First-principles data

TiVSi2 in P4/mmm, #123 / MACE-MPA-0 (machine-learned potential) / elastic constant C44: 15.42 GPa / polycrystalline Poisson's ratio ν (Hill average): 0.321
TiSiC2 in P-4m2, #115 / PET-MAD-S 1.6 (machine-learned potential) / elastic constant C44: 87.30 GPa / polycrystalline Poisson's ratio ν (Hill average): 0.311 / longitudinal sound speed in the polycrystalline material: 9.169 km s⁻¹ / shear sound speed (polycrystalline): 4.801 km s⁻¹ / θ_D^el: 704.7 K